Q: What does DFT-r2SCAN give for Co₃SnB (space group Pm3̄m)?
A: The V/N is 11.5 Å^3/atom.

Task: estimate the PBE0 result for Ca₃CdTi₈F₄₀ (space group Cm).
Answer: V/N 15.7 Å^3/atom